| Formula | Space group | experimental value | Method | Remark | Theoretical VBM–CBM gap [eV] |
|---|---|---|---|---|---|
| BiAu<sub>3</sub>Sr<sub>2</sub> | Fmmm | - | r²SCAN | - | 0.00 |
| Be<sub>4</sub>Te<sub>3</sub>S | P-4m2 | - | HSE06 | - | 2.46 |
| Cr<sub>3</sub>Mg<sub>2</sub>YS<sub>8</sub> | R-3m | - | HSE06 | - | 2.55 |
| karrooite (MgTi2O5) | Cmcm | band gap = 3.6 eV (298 K) | DD-RSH-CAM | - | 5.93 |
| In<sub>5</sub>As<sub>3</sub>Se<sub>3</sub> | Pmm2 | - | r²SCAN+rVV10 | - | 0.40 |
| SnNiEr | Pnma | - | r²SCAN | 4f levels left out | 0.00 |
| Tc<sub>2</sub>TaHf | Fm-3m | - | r²SCAN | - | 0.00 |
| NaCo2(SeO4)2(OH)·H2O | Cm, No. 8 | - | HSE06 | - | 3.94 |
| AlCu<sub>5</sub>Pt<sub>4</sub> | P-1 | - | r²SCAN | - | 0.00 |
| RhBiTe | Pca2<sub>1</sub> | - | HSE06 | - | 0.19 |
| ErTlS<sub>2</sub> | R-3m | - | DD-RSH-CAM | 4f levels left out | 2.18 |
| GaBi<sub>3</sub>Se<sub>6</sub> | R3m | - | HSE06 | - | 0.64 |
| Mg<sub>4</sub>TeSe<sub>2</sub>S | Pmn2<sub>1</sub> | - | r²SCANh | - | 3.89 |
| La<sub>2</sub>Ge<sub>2</sub>Se | R-3m | - | HSE06 | - | 0.00 |
| Y<sub>2</sub>CH | R-3m | - | r²SCAN | - | 0.00 |
| Ge2S3 | C2/m | - | HSE06 | - | 2.79 |